Calculated properties

## amorphous SiO2 with 4.1 OH per nm², Si atom (in C4H11OSi; bonded to O and 2 C, and to O of the surface) of the adsorbed product of the step O-H* + SiMe3(OEt) → O-SiMe2(OEt)* + CH4, coverage 0.69 per nm²
r2SCAN+rVV10 results
remark: one small patch, and a learned potential made the glass; the surface is metastable, as it has a lower form; the product may have lower forms
Si–O bond length: 1.66 Å
shortest Si-C bond distance: 1.84 Å
distance from Si to its farthest bonded C neighbor: 1.85 Å
d(Si–O_surf): 1.65 Å
vertical position with respect to the top non-H surface atom prior to adsorption: 0.8 Å

## gaseous octamethylcyclotetrasiloxane (OMCTS), Si atom (bonded to 2 O and 2 C; one of 4 alike), isolated molecular species
r2SCAN+rVV10 results
Si–O bond length: 1.64 Å
Si–C bond length: 1.85 Å